DFT results

formula	symmetry	case	functional	result
Li3Ni5OF11	P1	-	r²SCAN+U	mass density 4.35 g/cm^3; E_hull (compound itself excluded from the hull) 60 meV/atom
Co2Sb2O5	P-1	-	r²SCAN+U+rVV10	ΔH_f -1.28 eV/atom
Ti2Mn2H	P4/mmm	-	r2SCAN	shear modulus G 71 GPa; Young's modulus (Y) 172 GPa
FeCoPd2As2	P-4m2	double counting: fixed, bands: r2scan, kelvin: 600	r²SCAN+DMFT at 600 K with a fixed double counting	spectral weight on magnetic ions normalised to the total at the poorer edge of the DMFT energy gap, assigned 0 if there is no gap or a broad band sets it 0.00 %